Crystal  Symmetry  Case  Theory  Remark  Result
Ca2V2O7  P-1  -  r2SCAN  -  ρ_calc 3.38 g cm⁻³; decomposition energy ΔEd (compound minus competing phases) -46 meV per atom; E_coh 6.05 eV atom⁻¹
BaAg2SnS4  I222  -  HSE06  -  calculated direct band gap 1.94 eV
ordered Mg0.2Zn0.8Se  P3m1  -  HSE06  -  calculated direct band gap 2.45 eV; calculated electronic band gap Eg with SOC included 2.31 eV; ρ_calc 4.75 g cm⁻³; decomposition energy ΔEd (compound minus competing phases) 11 meV per atom
(11-20)-oriented scandium carbodiimide surface  R-3c  -  r2SCAN+rVV10  -  surface energy 0.80 J/m2
VNi15Al4  P4/mmm  -  r2SCAN  -  ρ_calc 7.90 g cm⁻³; decomposition energy ΔEd (compound minus competing phases) 0 meV per atom; E_coh 4.84 eV atom⁻¹; total DOS at the Fermi energy 0.49 per eV per atom
Y2AgTe  Cmcm  -  r2SCAN+rVV10  -  ρ_calc 6.38 g cm⁻³; decomposition energy ΔEd (compound minus competing phases) 19 meV per atom; E_coh 4.51 eV atom⁻¹; total DOS at the Fermi energy 0.57 per eV per atom
K2Zn3SiP4  Ibam  -  HSE06  -  calculated direct band gap 1.60 eV; ρ_calc 3.21 g cm⁻³; decomposition energy ΔEd (compound minus competing phases) 16 meV per atom
GaTi8N4  I4/m  P_i  r2SCAN  for that concentration alone  binding energy Eb of one inserted P atom -0.44 eV
(100)-oriented Y2Zn5Si surface  Cmcm  -  r2SCAN+rVV10  -  E_vac − EF 4.29 eV
(101)-oriented AgCd2AlSe4 surface  I-42m  -  r2SCAN+rVV10  -  valence band maximum below the vacuum level 5.81 eV
GaAlSbAs  R3m  interstitial Mg  a hydrogen-like model (on r2SCAN's band mass)  a hydrogen-like estimate  position of the defect's donor level below E_CBM 0.01 eV; deepest defect transition level, from the nearer of the VBM and CBM 0.04 eV
(001)-oriented Gd4C2Cl5 surface  Immm  -  r2SCAN  -  surface energy 0.21 J/m2